| Formula | Space group | Theory | ∂Eg/∂p [meV/GPa] | Theoretical volumetric deformation potential of the energy gap [eV] | Theoretical direct-gap volume deformation potential aV [eV] | Bulk modulus B [GPa] |
|---|---|---|---|---|---|---|
| orthorhombic Cu2SiS3 | Imm2 | r2SCAN | 18.5 | -1.65 | -1.53 | 88.9 |